Computed values

We ran r2SCAN+rVV10 on K3Mn2OsH9 [R-3m] and found that its ρ is 3.58 g/cm^3, its signed distance to the hull of all other phases (positive above) is 23 meV atom⁻¹ and its cohesive energy per atom is 2.88 eV atom⁻¹.